First-principles data

Hf4Fe(100) (space group I4/m), 7.7 Å slab
functional: MGGAC
DOS near E_F (about ±0.2 eV): 0.857 states/eV per atom
near-E_F spin polarization: 17.73 %
largest single-site spin moment (m_max): 1.357 μB

Zr5Zn(110) (space group P4/mmm), 6.7 Å slab
functional: r2SCAN+rVV10+SOC
DOS near E_F (about ±0.2 eV): 1.365 states/eV per atom

Sc2ZrPd (space group P4/mmm), (110) surface, 11.6 Å film
functional: GGA-PBEsol
DOS near E_F (about ±0.2 eV): 1.143 states/eV per atom

SrPd2Au4(100) (space group I4/mmm), 7.0 Å slab
functional: r2SCAN+SOC
remark: doubtful
DOS near E_F (about ±0.2 eV): 0.328 states/eV per atom

Fe5O8, thin film exposing the (110) face, thickness ~10 Å, Se replacing the outermost O atoms
functional: GGA-PBEsol
DOS near E_F (about ±0.2 eV): 0.706 states/eV per atom
near-E_F spin polarization: -94.69 %
largest single-site spin moment (m_max): 3.492 μB

La5As4Bi(110) (space group I4/mmm), 12.4 Å slab
functional: r2SCAN+SOC
DOS near E_F (about ±0.2 eV): 0.059 states/eV per atom

BaGa2Ge2(100) (space group I4/mmm), 8.9 Å slab
functional: r²SCAN
DOS near E_F (about ±0.2 eV): 0.366 states/eV per atom

Ti4Mo3(10-11) (space group R-3m), 11.3 Å slab
functional: vdW-DF3-opt1
DOS near E_F (about ±0.2 eV): 1.559 states/eV per atom

Ta5Cu(110) (space group C2/m), 9.6 Å slab
functional: HSE12s
DOS near E_F (about ±0.2 eV): 0.731 states/eV per atom

YTi2Ir2 (space group I4/mmm)
functional: MVS
DOS near E_F (about ±0.2 eV): 0.956 states/eV per atom

RhPt5Pd4 (space group P4/mmm)
functional: vdW-DF-C09
DOS near E_F (about ±0.2 eV): 1.861 states/eV per atom

NbAu2 (space group P6/mmm), (10-10) surface, 12.0 Å film
functional: r2SCAN+SOC
DOS near E_F (about ±0.2 eV): 0.766 states/eV per atom

Ta2CN(110) (space group Cmc21), 12.4 Å slab
functional: GGA-PBEsol
DOS near E_F (about ±0.2 eV): 0.487 states/eV per atom

Ir3B2 (space group Fdd2), (010) surface, 9.0 Å film
functional: GGA-PBEsol
DOS near E_F (about ±0.2 eV): 0.681 states/eV per atom

Mg4Ag5Bi (space group P4/mmm), (110) surface, 4.8 Å film
functional: r²SCAN
remark: doubtful
DOS near E_F (about ±0.2 eV): 0.388 states/eV per atom

TiTa2Ru5Al2 (space group P4/mmm)
functional: HSE06
DOS near E_F (about ±0.2 eV): 0.160 states/eV per atom

TaPt2 (space group Immm)
functional: vdW-DF-cx
DOS near E_F (about ±0.2 eV): 0.521 states/eV per atom
mean Fermi speed: 6.119 10⁵ m/s

Zr2CoGe(001) (space group P21/m), 6.9 Å slab
functional: vdW-DF-cx
DOS near E_F (about ±0.2 eV): 0.963 states/eV per atom

Au5Cu(110) (space group P4/mmm), 4.0 Å slab
functional: r²SCAN
DOS near E_F (about ±0.2 eV): 0.315 states/eV per atom

ZrGa2Al3(001) (space group C2/c), 11.7 Å slab
functional: r²SCAN
DOS near E_F (about ±0.2 eV): 0.308 states/eV per atom

W2MoGe2Si4 (space group I4mm)
functional: HSE06
DOS near E_F (about ±0.2 eV): 0.058 states/eV per atom

Sc3SiSe, thin film exposing the (100) face, slab thickness of about 15 Å, indexed in the ordered cell, Sc atoms nearest the surface replaced with Ga
functional: GGA-PBEsol
DOS near E_F (about ±0.2 eV): 0.777 states/eV per atom

Zr2TiGa2(100) (space group P4/mbm), 10.5 Å slab
functional: r²SCAN
DOS near E_F (about ±0.2 eV): 0.610 states/eV per atom
near-E_F spin polarization: 15.11 %
largest single-site spin moment (m_max): 1.276 μB

MgYAuAg, thin film exposing the (110) face, thickness ~7 Å, Cu replacing the outermost Ag atoms
functional: LDA
DOS near E_F (about ±0.2 eV): 0.549 states/eV per atom

Cr3C2 (space group Cmcm), (110) surface, 10.7 Å film
functional: LDA
DOS near E_F (about ±0.2 eV): 0.871 states/eV per atom

La2Pd6Zn (space group P-3m1), (0001) surface, 11.7 Å film
functional: BEEF-vdW
DOS near E_F (about ±0.2 eV): 0.191 states/eV per atom

TiNbWAl (space group F-43m)
functional: GGA-PBEsol
DOS near E_F (about ±0.2 eV): 0.328 states/eV per atom
mean Fermi speed: 2.009 10⁵ m/s
shear modulus (VRH average): 58.74 GPa
Young's modulus (Voigt–Reuss–Hill average): 159.3 GPa
stiffness matrix element C11: 230.5 GPa
stiffness matrix element C12: 161.0 GPa

CuGe2As3 (space group Imm2)
functional: WC
DOS near E_F (about ±0.2 eV): 0.122 states/eV per atom

La2RhSe(11-20) (space group R-3m), 8.2 Å slab
functional: HSE06
DOS near E_F (about ±0.2 eV): 0.548 states/eV per atom

KFeAs(100) (space group P4/nmm), 3.8 Å slab
functional: GGA-PBEsol
DOS near E_F (about ±0.2 eV): 0.628 states/eV per atom
largest single-site spin moment (m_max): 1.827 μB

PdAg2(001) (space group Pnma), 18.1 Å slab
functional: HSE06
DOS near E_F (about ±0.2 eV): 0.237 states/eV per atom

ScTe2 (space group Immm), (100) surface, 11.7 Å film
functional: GGA-PBEsol
remark: doubtful
DOS near E_F (about ±0.2 eV): 0.433 states/eV per atom